Calculated properties

Task: estimate the DFT (r2SCAN) result for the (10-13) surface of Hf3MoAl2 in P-3m1.
Answer: surface energy 2.31 J/m²